Computed values

transition-state theory on HSE06-D3(BJ)//r2SCAN+rVV10 (no better than guessing on published processes) run on Si(110) fully terminated by H, one per topmost Si atom, versus a-SiO2 bearing 4.1 OH nm⁻², initial uptake of HfCl4 with no inhibitor, p_precursor = 10 Pa (remark: r2SCAN+rVV10 missed its lab check on sticking probabilities; first steps on ideal surfaces, not a film's selectivity; one patch of a glass that a learned potential made; the limits are for a further step that takes 1 s or no time; the slab has a lower form; this approach missed its lab check on selectivity) finished: lower limit of log10 of the uptake rate on H-terminated Si(110) over that on SiO2 (150 °C) = -22.7, lower limit of log10 of the uptake rate on H-terminated Si(110) over that on SiO2 (250 °C) = -19.2, lower limit of log10 of the uptake rate on H-terminated Si(110) over that on SiO2 (350 °C) = -16.7, upper limit of log10 of the uptake rate on H-terminated Si(110) over that on SiO2 (150 °C) = -14.6, upper limit of log10 of the uptake rate on H-terminated Si(110) over that on SiO2 (250 °C) = -12.6, upper limit of log10 of the uptake rate on H-terminated Si(110) over that on SiO2 (350 °C) = -11.2